Simulation summary

a monoclinic intermetallic Ni2Al5(110) slab (C2/m, no. 12) (10.6 Å thick film) was studied in PBEsol, where its work function Φ equals 4.12 eV.
A (10-10) film of Ta2C (about 11 Å thick, with Nb for the outermost Ta) was studied in rev-vdW-DF2, where its work function Φ equals 3.43 eV.
Within PBEsol, the (100) facet of orthorhombic tungsten manganese cobalt phosphide (WMnCo2P2) (Pmn2_1, no. 31) (7.1 Å thick film) is found to have a work function Φ of 4.85 eV.
Within PBE, a tetragonal intermetallic TaRuCoAl(110) slab (P4mm, no. 99) (4.4 Å thick film) is found to have a work function Φ of 4.65 eV.
a tetragonal intermetallic WAlBi(100) slab (I4mm, no. 107) (5.3 Å thick film) was studied in PBE, where its work function Φ equals 3.90 eV.
Within LDA, a (110) film of In2TeSe (about 9 Å thick ({100} on the underlying cubic axes), with La for the outermost In) (remark: doubtful: the k-mesh, or the interpolation on it, may be too coarse) is found to have a work function Φ of 3.99 eV.
Measurements on TiN (Fm-3m) find a work function of 3.74 eV (approximate value). Within PBE, the (001) facet of titanium mononitride (TiN) (10.4 Å thick film) is found to have a work function Φ of 2.75 eV.
Within PBE, a Cl atom occupying a Se lattice site (Cl(Se)) in a sheet of GePtS2Se2 (1 of 12 replaced) (remark: doubtful) is found to have a work function Φ of 4.71 eV.
Within PBEsol, the (010) facet of orthorhombic platinum nickel silicide (PtNiSi2) (Pmc2_1, no. 26) (17.6 Å thick film) is found to have a work function Φ of 4.81 eV.
Experiment gives Pb (Fm-3m) a work function of 3.97 eV (photoelectric). Within rev-vdW-DF2, a hcp metallic lead(10-10) slab (14.9 Å thick film) is found to have a work function Φ of 3.99 eV.
The (100) facet of orthorhombic platinum germanide (Pt2Ge3) (Pnma, no. 62) (8.2 Å thick film) was studied in PBE, where its work function Φ equals 4.80 eV.
Within PBEsol, the (010) facet of monoclinic titanium palladium silicide (TiPdSi2) (P2_1/m, no. 11) (5.3 Å thick film) is found to have a work function Φ of 4.54 eV.
Within HSE06, an O atom occupying a N lattice site (O(N)) in a sheet of boron nitride (BN) (1 of 16 replaced) is found to have a work function Φ of 2.15 eV.
a monoclinic TaNb3AsP3(010) slab (Cm, no. 8) (5.0 Å thick film) was studied in r²SCAN, where its work function Φ equals 4.65 eV.
a rhombohedral intermetallic Co2Ni2Cu(10-11) slab (R-3m, no. 166) (4.2 Å thick film) was studied in r2SCAN+rVV10, where its work function Φ equals 4.60 eV.
An I atom occupying a S lattice site (I(S)) in a sheet of molybdenum(IV) sulfide (MoS2) (dopant: I, 7.14%) was studied in WC (remark: doubtful), where its work function Φ equals 4.60 eV.